First-principles data

formula	system	functional	Ga Hirshfeld charge [e]	q_Hirshfeld per Cl atom [e]	q_Hirshfeld(hfac) [e]	Hirshfeld spin population on the Ga atom	Hirshfeld ρs per Cl atom	Hirshfeld spin population of the hexafluoroacetylacetonate ligand
gaseous GaCl2(hfac)⁺	doublet, cation of: dichloro(hexafluoroacetylacetonato)gallium	ωB97X-D3(BJ)	0.57	-0.11	0.64	0.01	0.01	0.98